According to r2SCAN, trigonal Ag2 Se1 Sr1 Te1(11-20) surface (P3m1, trigonal) (9.0 Å thick) has a conduction band minimum below the vacuum level of 3.15 eV.